First-principles data

r²SCAN+rVV10 gives In₂ZnTeSe₃ (P1) a stiffness matrix element C45 of -0.7 GPa, a stiffness matrix element C46 of 0.8 GPa and a stiffness matrix element C56 of 0.7 GPa.
DFT-r2SCAN predicts that PdNi₂Y₈ (C2/m) has a Fermi-level DOS projected onto Y 4d orbitals (per eV per Y atom) of 0.98, a Fermi-level DOS projected onto Ni 3d orbitals (per eV per Ni atom) of 0.43 and a Fermi-level DOS projected onto Pd 4d orbitals (per eV per Pd atom) of 0.29.
DFT-r2SCAN gives EuNiSi2 (Cmcm) a density of states at the Fermi level of 0.58 per eV per atom.
DFT-r2SCAN gives NdRbO₂ (R3̄m) a B0 of 77 GPa.
DFT-HSE06 gives Ti₂FrBr₇ (P2₁/m) a theoretical bandgap of 2.71 eV.
DFT-r2SCAN predicts that Zn₂Cu₅Ni₂ (Cm) has a density of states at the Fermi level of 0.37 per eV per atom.
DFT-HSE06 predicts that NiSO4 (Pmn21) has a maximum absolute local magnetic moment on Ni (atomic-sphere integration) of 1.75 Bohr magnetons. In experiments on NiSO4 (CrVO4 type, Cmcm), the ordered moment is 2.1 μB (for Ni, neutron diffraction).
DFT-r2SCAN gives LaRhPdSn (P-6m2) an absorptive part of the interband relative permittivity at 3 eV of 8.5 and an absorptive part of the interband relative permittivity at 5 eV of 7.9.